## LiAg3Cl4 in I-42m, no. 121
GFN1-xTB (tight binding) results
mean atomic volume: 24.5 Å³/atom